First-principles data

amorphous Si$_3$N$_4$ with 4.3×10¹⁴ cm⁻² NH$_2$ and 4.3×10¹⁴ cm⁻² NH, Mo(C6H6)2 adsorbed on a full inhibitor layer of acetic acid (bound by AcOH + NH2* → C2H3O2* + NH3; 4.3 per nm²), 1.16 nm² periodic slab, gas held at 10 Pa; transition-state theory on optB88-vdW//r2SCAN+rVV10 (remark: not checked against measurements; a structure isn't fully relaxed; one patch of a glass that a learned potential made; the slab has a lower form; with estimated vibrations); log10 of the equilibrium site occupancy (fraction of sites) by the intact molecule at 250 °C, neglecting reactions: -4.4
clean Cu(111), (diisopropylamino)silane adsorbed on a full inhibitor layer of butanethiol (bound by BuSH → C4H9S* + ½ H2; 6.1 per nm²), less one molecule per cell,, 1.48 nm² periodic slab, gas held at 10 Pa; transition-state theory on rev-vdW-DF2//r2SCAN+rVV10 (remark: not checked against measurements; with estimated vibrations); log10 of the equilibrium site occupancy (fraction of sites) by the intact molecule at 250 °C, neglecting reactions: -9.9
clean W(110), bis(tert-butylimido)bis(dimethylamido)molybdenum adsorbed on a full inhibitor layer of acetic acid (bound by AcOH → C2H3O2* + ½ H2; 7.4 per nm²), 1.48 nm² periodic slab, gas held at 10 Pa; transition-state theory on optB88-vdW//r2SCAN+rVV10 (remark: not checked against measurements; with estimated vibrations); log10 of the equilibrium site occupancy (fraction of sites) by the intact molecule at 250 °C, neglecting reactions: -8.1
bare TiN(100) surface, RuO4 adsorbed on a full inhibitor layer of thiophene (bound by thiophene → C4H3S* + ½ H2; 3.9 per nm²), 1.78 nm² periodic slab, gas held at 10 Pa; transition-state theory on optB88-vdW//r2SCAN+rVV10 (remark: not checked against measurements; its electronic state is in doubt; with estimated vibrations); log10 of the equilibrium site occupancy (fraction of sites) by the intact molecule at 250 °C, neglecting reactions: 0.0
Cu$_2$O(100) with 5.6×10¹⁴ cm⁻² bridging OH (copper native oxide model), tetrakis(dimethylamido)hafnium adsorbed on a full inhibitor layer of 3-hexyne (bound by hexyne + H* → C6H11*; 2.8 per nm²), 1.43 nm² periodic slab, gas held at 10 Pa; transition-state theory on HSE06-D3(BJ)//r2SCAN+rVV10 (remark: not checked against measurements; with estimated vibrations); log10 of the equilibrium site occupancy (fraction of sites) by the intact molecule at 250 °C, neglecting reactions: -10.4
NiSi(010) (bare, space group Pnma, shortest axis b), HfCl4 adsorbed on a full inhibitor layer of butanethiol (bound by BuSH → C4H9S* + H*; 4.4 per nm²), less one molecule per cell,, 1.13 nm² periodic slab, gas held at 10 Pa; transition-state theory on r2SCAN+rVV10 (remark: not checked against measurements; the reference layer relaxed to a lower form; the slab has a lower form; with estimated vibrations); log10 of the equilibrium site occupancy (fraction of sites) by the intact molecule at 250 °C, neglecting reactions: -1.1
amorphous SiO$_2$ surface bearing 4.1 OH groups per nm², trimethylaluminium adsorbed, 1.45 nm² periodic slab, gas held at 10 Pa; transition-state theory on optB88-vdW//r2SCAN+rVV10 (remark: not checked against measurements; one patch of a glass that a learned potential made; the slab has a lower form); log10 of the equilibrium site occupancy (fraction of sites) by the intact molecule at 250 °C, neglecting reactions: -4.3
clean Ru(0001), bis(ethylcyclopentadienyl)ruthenium adsorbed on a full inhibitor layer of isopropanol (bound by iPrOH → C3H7O* + ½ H2; 3.8 per nm²), 1.57 nm² periodic slab, gas held at 10 Pa; transition-state theory on rev-vdW-DF2//r2SCAN+rVV10 (remark: not checked against measurements; with estimated vibrations); log10 of the equilibrium site occupancy (fraction of sites) by the intact molecule at 250 °C, neglecting reactions: -10.0
amorphous HfO$_2$ surface bearing 6.7 OH groups per nm², bis(cyclopentadienyl)ruthenium adsorbed, 1.19 nm² periodic slab, gas held at 10 Pa; transition-state theory on HSE06-D3(BJ)//r2SCAN+rVV10 (remark: not checked against measurements; one patch of a glass that a learned potential made); log10 of the equilibrium site occupancy (fraction of sites) by the intact molecule at 250 °C, neglecting reactions: -1.2
clean Mo(110), Mo(CO)6 adsorbed on a full inhibitor layer of methanesulfonic acid (bound by MeSO3H → CH3SO3* + ½ H2; 5.9 per nm²), 1.54 nm² periodic slab, gas held at 10 Pa; transition-state theory on rev-vdW-DF2//r2SCAN+rVV10 (remark: not checked against measurements; with estimated vibrations); log10 of the equilibrium site occupancy (fraction of sites) by the intact molecule at 250 °C, neglecting reactions: -9.6
amorphous TiO$_2$ surface bearing 4.1 OH groups per nm², MoO2Cl2 adsorbed on a full inhibitor layer of butanethiol (bound by BuSH + OH* → C4H9S* + H2O; 2.7 per nm²), less one molecule per cell,, 1.46 nm² periodic slab, gas held at 10 Pa; transition-state theory on HSE06-D3(BJ)//r2SCAN+rVV10 (remark: not checked against measurements; one patch of a glass that a learned potential made; with estimated vibrations); log10 of the equilibrium site occupancy (fraction of sites) by the intact molecule at 400 °C, neglecting reactions: -2.7
Ru(0001) surface covered by disordered RuO$_2$ with 3.8 OH/nm² (Ru native-oxide model), tricarbonyl(trimethylenemethane)ruthenium adsorbed on a full inhibitor layer of bis(dimethylamino)dimethylsilane (bound by SiMe2(NMe2)2 + H* → SiC4H12N* + C2H7N; 1.9 per nm²), less one molecule per cell,, 1.57 nm² periodic slab, gas held at 10 Pa; transition-state theory on optB88-vdW//r2SCAN+rVV10 (remark: not checked against measurements; its electronic state is in doubt; one patch of a glass that a learned potential made; with estimated vibrations); log10 of the equilibrium site occupancy (fraction of sites) by the intact molecule at 250 °C, neglecting reactions: -4.9
amorphous Al2O3 with 7.2 OH per nm², MoO2Cl2 adsorbed on a full inhibitor layer of pivalic acid (bound by tBuCOOH + OH* → C5H9O2* + H2O; 3.6 per nm²), less one molecule per cell,, 1.11 nm² cell, gas at 10 Pa; transition-state theory on ωB97M-V//r2SCAN+rVV10 (remark: not checked against measurements; one patch of a glass that a learned potential made; the slab has a lower form; with estimated vibrations); log10 of the equilibrium site occupancy (fraction of sites) by the intact molecule at 400 °C, neglecting reactions: -5.8
amorphous WO$_3$ with 4.1 × 10¹⁴ OH/cm² (model of W native oxide), MoF6 adsorbed, 1.46 nm² periodic slab, gas held at 10 Pa; transition-state theory on optB88-vdW//r2SCAN+rVV10 (remark: not checked against measurements; one patch of a glass that a learned potential made); log10 of the equilibrium site occupancy (fraction of sites) by the intact molecule at 250 °C, neglecting reactions: -6.6
amorphous Ta2O5 with 4.7 OH per nm², MoCl5 adsorbed on a full inhibitor layer of aniline (bound by aniline + OH* → C6H6N* + H2O; 3.9 per nm²), less one molecule per cell,, 1.27 nm² cell, gas at 10 Pa; transition-state theory on rev-vdW-DF2//r2SCAN+rVV10 (remark: not checked against measurements; one patch of a glass that a learned potential made; the adsorbed precursor is ionized, so this holds only at about one per cell; the slab has a lower form; with estimated vibrations); log10 of the equilibrium site occupancy (fraction of sites) by the intact molecule at 400 °C, neglecting reactions: -7.3
hydroxylated m-ZrO$_2$($\bar{1}$11) slab carrying 4.5 bridging OH per nm², MoO2Cl2 adsorbed on a full inhibitor layer of trimethoxy(propyl)silane (bound by Si(nPr)(OMe)3 + H* → SiC5H13O2* + CH4O; 2.3 per nm²), 1.33 nm² periodic slab, gas held at 10 Pa; transition-state theory on ωB97M-V//r2SCAN+rVV10 (remark: not checked against measurements; with estimated vibrations); log10 of the equilibrium site occupancy (fraction of sites) by the intact molecule at 400 °C, neglecting reactions: -10.2